Simulation summary

OsSi (space group Pm-3m), interstitial O
functional: r2SCAN + defect scattering theory
remark: not checked against measurements; spin-orbit coupling would change it
residual resistivity in the dilute limit: 25.7 μΩ cm per at.%